compound	space group	system	method	substitution energy [eV]
GeSi2N4	R3m	O_{N} (site 4 of 4), sublattice concentration 1/16	MACE-MPA-0 (machine-learned potential)	-1.85
Al6PAs3Sb2	P1	Se_{As} (site 3 of 3), sublattice concentration 1/9	PBE	0.46